Formula	Case	Theory	Remark	Screening length λ_eff [Å]
a shorted capacitor of polar (Pca21) ZrO2 (001) between Ti-ended TiN(111) electrodes	8 cation planes thick, rock-salt TiN strained to fit the film, abrupt single-domain model, polarization counted from cubic fluorite, with 1 O removed for each outermost cation at its top interface, at the bottom electrode	r2SCAN+rVV10	this method missed its lab check; a band edge is near the Fermi level in r2SCAN+rVV10, so carriers may spill into the film; includes any change in the interface's bonding	0.062